DFT results

the first transition state in the aqueous oxidation of the Si-C bond of Si(OH)2F-CH2SiH3 (a cluster model of SiC or SiCO) by H2O2 (3 further explicit waters, etchant at 1 mol/L, multistep oxidation; at this point: Si-O forms and H transfer) was studied in B3LYP-D4/C-PCM, where its distance between the central Si and the leaving C equals 1.864 Å, its imag. freq. (abs. value) equals 419 cm-1, its length of the forming Si–O bond equals 1.947 Å and its angle between the forming bond and the leaving-group bond equals 86 deg.